Simulation summary

[HSE06 hybrid DFT] pyrochlore Eu2O7Pt2: calculated smallest valence-to-conduction band separation at the same k-point = 2.52 eV
[r²SCAN+rVV10] AlBa3FHNO3(010) surface (space group Pnma) (remark: about 0.7 eV more on a face of like energy): IE (semilocal DFT) = 2.19 eV, electron affinity Eea calculated with a semilocal XC functional = -1.61 eV
[r2SCAN meta-GGA] HfNi2Ta3 (space group Fmm2): average energy of a set of vacancies = 2.30 eV
[r2SCAN meta-GGA] O12Rb2Ta2TeW (space group C2/m): rigidity modulus = 94 GPa, E-modulus = 227 GPa
[r2SCAN meta-GGA] GaO6Sc3(111) surface (space group Ia-3): Ead (intact H2, r2SCAN) = -0.13 eV
[GGA-PBEsol] HfMo7N12(011) surface (space group Cm): surface energy σ = 1.95 J/m2
[r²SCAN+rVV10] Ag2NiPt2 (space group R-3m): mean atomic volume = 15.0 Å3/atom
[r²SCAN+D4] BiClHgO2 (space group C2/m): mean atomic volume = 21.5 Å3/atom
[r²SCAN+rVV10] GaCl2F (space group Immm): self-trapped hole (STH) binding energy = 0.91 eV, depth of the in-gap state of the self-trapped hole = 2.36 eV, hole polaron migration barrier = 0.06 eV
[r2SCAN meta-GGA] GeSi3Zr2(001) surface (space group Pmma), slab: large: ΔE_H* (r2SCAN) = -0.15 eV, CO adsorption energy (r2SCAN) = -0.83 eV, atomic hydrogen adsorption energy minus CO adsorption energy from the r²SCAN meta-GGA = 0.68 eV
[r²SCAN+U] BiO5V (space group C2/c): net magnetic moment μ = 0.00 μ_B/atom
[r2SCAN meta-GGA] MoNi12Zn3 (space group P4/mmm): K0 = 207 GPa
[r2SCAN meta-GGA] Al3Co4Fe (space group P4/mmm): K0 = 192 GPa
[r2SCAN meta-GGA] Fe2Co4Pt9Al (space group P4/mmm): formation enthalpy = -0.33 eV atom⁻¹
[r2SCAN meta-GGA] alpha-ThSi2-type LaGe2 (space group I41/amd): K0 = 69 GPa
[GGA-PBEsol] La3Sb5Ti (space group P63/mcm), compare: elements: volume calculated with the PBEsol functional = 26.64 Å3/atom, E_form at the PBEsol level = -1.051 eV atom⁻¹